First-principles data

According to our DFT code (r²SCAN), SiGe grown at 600 °C with 45% Ge and Ga doping of 10^20.22 cm⁻³ (remark: in holes, at the solubility limit) has a log10 of the doping limit per cm³ of 20.27.
At the DFT code (rVV10) level, Cu at the Al site of silica chabazite containing 3 Ge shows a binding of CO of 135 kJ/mol, a binding of N2 of 60.3 kJ/mol, a binding of CO2 of 41.6 kJ/mol and a largest sphere that passes of 3.1 Å.
At the PBEsol level, CaMg₂Ni₃Tb₂ (Cm, No. 8) shows a volume of 20.0 Å³ per atom.
At the VASP (PBEsol with hybrid band edges) level, MoTe₂ doped to 10^20.35 cm⁻³ with niobium, grown at 800 °C in 10^−4 bar of hydrogen with the anion chemical potential a fraction 0.6 of the way from the anion-poor to the anion-rich limit, and subsequently annealed at 675 °C shows a log10 of the holes per cm³ of 19.92, an acceptor level of 0.110 eV, a log10 of the solubility per cm³ of 20.88 and a supersaturation of -0.272 eV.
Measurements on HORb (P21/m) find a density of 3.203 g/cm³ (284 K). At the r²SCAN+rVV10 level, HORb (Cmc2₁, No. 36) shows a density of 3.72 g/cm³ and an energy above competing phases of -194 meV/atom.
At the r²SCAN level, PrIrGe (P4/nmm) (remark: 4f moments left out) shows a net magnetic moment of 0.00 μB per atom.
According to r²SCAN, HfRh₂Sn (I4/mmm, No. 139) has a volume of 16.7 Å³ per atom.
According to PBE, RbTh4As5 (R-3m) has a net magnetic moment of 0.00 μB per atom.
At the r²SCAN level, K₃O₄V (Pnma, No. 62) shows an electronic permittivity by r2SCAN of 2.69.
At the r²SCAN level, H₂NaO₄V (Pbcn, No. 60) shows a volume of 11.3 Å³ per atom.
According to optB86b-vdW, the CdCu₂I₄ (001) surface (C2/m, No. 12) has a surface energy of 0.14 J/m².
At the r²SCAN+rVV10 level, CuGaSiTe4 (I-4) shows a formation energy of -0.21 eV per atom.
At the PBE level, BaCu₂Ga (R3̄m, No. 166) shows a net magnetic moment of 0.00 μB per atom.
According to r²SCAN, C₂NiTc₄ (C2/m, No. 12) has a density of 9.89 g/cm³, an energy above competing phases of 139 meV/atom, a cohesive energy of 6.36 eV/atom and a states at Fermi level of 0.58 per eV per atom.
At the r²SCAN level, CuGa₃Lu (P4/nmm, No. 129) shows a formation energy of -0.42 eV per atom.
At the the study of adsorption in HSE06+D4 (starting from r²SCAN's structures) level, the Ag₃BrS (100) surface (Fmm2, No. 42) shows an adsorption energy of CO by HSE06+D4 of -0.37 eV.